DFT results

compound	space group	system	method	remark	result
S grain-boundary diffusion in fcc Rh along the Σ5 (210)[001] symmetric tilt boundary	-	-	r2SCAN	this method missed its lab check	relative energy of substitutional S, referenced to the most stable S state there 0.08 eV; energy of the S_Rh–v_Rh pair above the most favourable S configuration there 0.87 eV; energy of the S interstitial/interstitialcy relative to the lowest-energy S configuration there 0.00 eV
amorphous In-Ga oxide (In:Ga = 1:2)	-	In atom (with a share of the trapped electrons; neighbours O at 2.20, 2.26, 2.35, 2.48 and 2.64 Å; nearest metal In at 3.08 Å; 2.53 Å from the defect) at interstitial H (charge -1; as a hydroxyl; nearest metals Ga at 2.3 Å, Ga at 2.5 Å, In at 2.5 Å, Ga at 2.9 Å and In at 3.0 Å)	LAK ΔSCF on r2SCAN geometries	not checked against measurements; a learned potential made the glass; metals trap two of the electrons, and in HSE06 such forms are almost never as stable as charge +1; includes a lasting rearrangement of the glass; without the cell's charged background, about 0.2 eV higher per unit of positive charge	ΔBE(In 3d) relative to the In mean in the defect-free film -0.36 eV
NiAl	Pm-3m, #221	stretched along [221], otherwise unconstrained	RPBE	not checked against measurements; in r2SCAN an instability sets in before the peak	critical engineering strain ε_c at peak tensile stress 20 %
hexagonal La2O3	P-3m1	Si on La's site next to a vacancy of O, charge 0, spin 1/2, on the O site with 4 La at a mean 2.39 Å, about Cs symmetry, nucleus: O with 4 La at 2.36 to 2.41 Å, 4.66 Å from the atom with the most spin	DD-PBE0 on HSE06 geometries	this charge is never the stable one; the sign means little, as η is near 1	nuclear quadrupole coupling constant of ¹⁷O -0.57 MHz